r2SCAN run on Ca2Zn2Al3 (C2/m) finished: real part of the relative permittivity at 633 nm = -6.6, imaginary permittivity ε″ at 633 nm = 24
r²SCAN+U run on AlCoF₅ (C2/m, no. 12) finished: number of electrons in occupied 3d states per Co atom = 7.1, band center ε_3d − E_VBM of occupied Co states = -2.18 eV, number of electrons in occupied 3p states per Al atom = 0.5, band center ε_3p − E_VBM of occupied Al states = -5.39 eV, number of electrons in occupied 2p states per F atom = 5.7, band center ε_2p − E_VBM of occupied F states = -3.90 eV
r2SCAN run on ScFe6Ge6 (Cmcm) finished: average Bader charge of Sc = 1.53 e, average Bader charge of Fe = 0.14 e, average Bader charge of Ge = -0.39 e
HSE06 run on VCoCuAl (F-43m) finished: calculated direct band gap = 0.17 eV
r2SCAN run on AgCu₂La (Cmcm, no. 63) finished: Drude plasma frequency = 3.65 eV, Fermi velocity v_F (rms) = 4.64 ×10⁵ m/s, product of resistivity and mean free path = 18.3 ×10⁻¹⁶ Ω m², plasma frequency along the direction where it is lowest = 3.34 eV, maximum plasma frequency = 3.88 eV, ρλ product along the best axis = 15.7 ×10⁻¹⁶ Ω m²
r2SCAN run on As₂FeV (Pmc2₁, no. 26) finished: average Bader charge of V = 1.14 e, average Bader charge of Fe = 0.59 e, average Bader charge of As = -0.86 e
r2SCAN run on CuNiS₂ (Pmn2₁, no. 31) finished: cell volume per atom = 15.2 A^3/atom
HSE06 run on F₆PmRb₃ (P2₁/c, no. 14) (remark: 4f levels left out) finished: calculated energy gap = 8.30 eV